Simulation summary

Q: What does LDA give for a (010)-oriented surface of SiO2 [#9] (thickness t = 13.2 Å)?
A: The ionization potential (IP) is 6.88 eV.
Experimentally, SiO2 (amorphous) has an ionisation energy of 9.4 eV.

Q: What does PBEsol give for a (100)-oriented surface of SnPbGe2 [#31] (thickness t = 4.4 Å)?
A: The ionization potential (IP) is 4.47 eV.

Q: What does PBE give for a (10-10)-oriented surface of 4H-ZnS (thickness t = 10.0 Å)?
A: The ionization potential (IP) is 5.85 eV.
When ZnS (phase not stated) is measured, the ionisation energy is 7.5 eV (photothreshold).

Task: estimate the HSE06@PBE result for a sheet of WSeTe [P-3m1] (2 layers).
Answer: ionization potential (IP) 4.34 eV